First-principles data

* VWGe4 (space group C2/m), (110) surface, 12.2 Å film: r²SCAN γ_surf 1.64 J/m2
* Nb₃TiC₂Sn₂ (space group P3m1), substitutional Al impurity at the Sn site (next to 6 Nb and 6 Sn), substitution level 1/8: r²SCAN DOS within ~0.4 eV of E_F 0.506 states/eV per atom
* NbMo (space group Fd-3m), (111)-oriented surface, d_slab = 11.1 Å: r²SCAN γ_surf 3.00 J/m2
* Sr₂MgPoO₆ (space group C2/m), neutral Sr vacancy, 30-atom supercell, referenced to the pure elements: WC (remark: doubtful: it includes the strain energy of another functional's geometry) ΔE_f 9.96 eV